Calculated properties

With DFT (r2SCAN), we obtain for hexagonal Cr9C7N2 [P-6m2] a ρλ figure of merit of 17.2 10⁻¹⁶ Ω m², a ρ × λ (best axis) of 16.7 10⁻¹⁶ Ω m², a resistivity × electron MFP, worst axis of 17.4 10⁻¹⁶ Ω m² and a transport spin polarization (negative if minority spins dominate) of 0.00 %.